Simulation summary

crystal  system  theory  remark  result
amorphous InZnO_x (In/Zn = 1/3)  O atom (bonded to 4 Zn; 2.74 Å from the defect) at an O vacancy holding one H (charge +1; as H on metal; the missing O was bonded to 2 In and 1 Zn; nearest metals Zn at 1.8 Å, In at 2.1 Å, Zn at 2.7 Å, In at 2.7 Å and Zn at 2.9 Å)  HSE06 on r2SCAN geometries  such values missed their lab check; a learned potential made the glass; includes a lasting rearrangement of the glass  C_Q (e²qQ/h) of ¹⁷O 2.76 MHz
aqueous conversion of [Cr(C2H4NO2)(H2O)4]²⁺ (octahedral, quartet, ligand bound by 1 amine N and 1 carboxyl O) to [Cr(C2H5NO2)(OH)(H2O)4]²⁺ (octahedral, quartet, ligand bound by 1 carboxyl O, protonated at amine N)  balanced by liquid water; ligand, in any protonation state: glycinate  ωB97M-V/SMD//B3LYP-D4 with no outer waters  not checked against measurements  standard-state Gibbs free energy change (25 °C) 7.7 kJ mol⁻¹